Task: estimate the r2SCAN+rVV10 with HSE06 band edges result for the Mo(110)/fluorite-type CdF2(110) interface.
Answer: E_c − E_F at the interface 0.16 eV

Task: estimate the r2SCAN with HSE06 band edges result for a LaCu2 contact on ZnSe(110) (remark: this method failed its lab check).
Answer: E_c − E_F at the interface 0.54 eV and E_F − E_v at the interface 1.76 eV

Q: What does r2SCAN with HSE06 band edges give for a LaC2 contact on 6H-SiC(000-1) (remark: this method failed its lab check)?
A: The E_c − E_F at the interface is 1.96 eV and the E_F − E_v at the interface is 0.95 eV.

Task: estimate the r2SCAN+rVV10 with HSE06 band edges result for a PtTe(0001) contact to rhombohedral Ga2O3(0001) (remark: this method failed a lab check: a barrier's change between two metals on one substrate).
Answer: E_c − E_F at the interface 2.10 eV and E_F − E_v at the interface 2.54 eV

Task: estimate the r2SCAN+rVV10 with HSE06 band edges result for Rh(001) on ScPO4(100) (zircon structure).
Answer: E_c − E_F at the interface 2.47 eV

Q: What does r2SCAN with HSE06 band edges give for a TiSi contact on InAlP2(110) (remark: this method failed a lab check: a barrier's change between two contacts on one III–V crystal; this method failed a lab check: a barrier's change between two nitrides or other such compounds on Si or Ge)?
A: The E_c − E_F at the interface is 1.16 eV and the E_F − E_v at the interface is 1.07 eV.

Task: estimate the r2SCAN+rVV10 with HSE06 band edges result for the Rh(111)/C(001) (diamond type) interface.
Answer: E_c − E_F at the interface 4.41 eV

Task: estimate the r2SCAN+rVV10 with HSE06 band edges result for a Pd2B(101) contact to ZnO(11-20) (remark: this method failed a lab check: a barrier's change between two metals on one substrate).
Answer: E_c − E_F at the interface 0.55 eV and E_F − E_v at the interface 1.97 eV

Task: estimate the r2SCAN with hybrid band edges result for Al0.6La0.4O1.5 deposited on 4H-SiC (remark: a learned potential made the glass; this method failed a lab check: barrier for electrons).
Answer: conduction band offset (Al0.6La0.4O1.5 relative to 4H-SiC) 1.008 eV

Task: estimate the r2SCAN+rVV10 with HSE06 band edges result for a HfTe5(010) contact to trigonal La2O3(01-11) (remark: this method failed a lab check: a barrier's change between two metals on one substrate).
Answer: E_c − E_F at the interface 3.63 eV and E_F − E_v at the interface 1.65 eV

Q: What does r2SCAN+rVV10 with HSE06 band edges give for a MnPt(101) contact to OsAs2(010) (remark: this method failed a lab check: a barrier's change between two metals on one substrate)?
A: The E_c − E_F at the interface is 0.18 eV and the E_F − E_v at the interface is 1.07 eV.

Q: What does DFT-HSE06 give for WSi2(110)/Si(001) interface with Ge substituted for Si (1.12·10¹⁴ at./cm²) (remark: an idealized interface; the same calculation in r2SCAN failed its lab check)?
A: The n-type Schottky barrier height is 0.82 eV and the φ_B,p is 0.33 eV.

Q: What does r2SCAN with hybrid band edges give for Sr0.6La0.4O1.2 deposited on InGaAs2 (remark: a learned potential made the glass; this method failed its lab check)?
A: The conduction band offset (Sr0.6La0.4O1.2 relative to InGaAs2) is 2.131 eV and the valence band offset (barrier for holes) is 1.80 eV.

Q: What does r2SCAN with HSE06 band edges give for a Ti3Cu4 contact on AlAs(001) (remark: this method failed its lab check)?
A: The E_c − E_F at the interface is 0.85 eV and the E_F − E_v at the interface is 1.14 eV.

Q: What does r2SCAN with HSE06 band edges give for a Nb3Ga2 contact on GaAs(110) (remark: this method failed its lab check)?
A: The E_c − E_F at the interface is 0.41 eV and the E_F − E_v at the interface is 0.82 eV.

Q: What does r2SCAN+rVV10 with HSE06 band edges give for a HfB2(0001) contact to BaMg2Bi2(0001) (remark: this method failed a lab check: a barrier's change between two metals on one substrate)?
A: The E_c − E_F at the interface is -0.07 eV.